[r2SCAN+rVV10] α-cristobalite SiO2(101) with 4.9 single silanols per nm², band of the bend of OH bonded to Hf and Si (mixed with the Si-O stretch of OH bonded to Si; one mode per cell) at the reacting site before the step O-Hf(OMe)3* → O-HfH(OMe)2* + H2C=O (earlier: Hf(OMe)4 monomer binds at O-H and loses OMe as MeOH), 1.6 nm² cell: participation of the named motion in the band = 51 %